First-principles data

## cleavage of the POI–I bond in gas-phase POI₂
PBE0-D3(BJ)//ωB97X-D3(BJ) results
remark: not checked against measurements
D_0: 0.87 eV